First-principles data

Task: estimate the DFT-r2SCAN result for tetragonal AgCu$_{2}$TaSe$_{4}$ (P$\bar{4}$2m, tetragonal).
Answer: density 6.09 g/cm³, energy above competing phases -7 meV/atom and cohesive energy 4.16 eV/atom

Task: estimate the DFT-r2SCAN result for cubic PtBe (P2$_{1}$3, cubic).
Answer: density 14.34 g/cm³, cohesive energy 5.39 eV/atom and states at Fermi level 0.282 per eV per atom

Q: What does DFT-r2SCAN give for Ag2 Cu1 Ta1 Te4 (P-42m, tetragonal)?
A: The density is 6.52 g/cm³, the energy above competing phases is -6 meV/atom and the cohesive energy is 3.63 eV/atom.

Task: estimate the DFT-r2SCAN result for rhombohedral Sc$_{2}$N (R$\bar{3}$m, rhombohedral).
Answer: density 3.60 g/cm³, energy above competing phases 49 meV/atom, cohesive energy 5.70 eV/atom and states at Fermi level 0.74 per eV per atom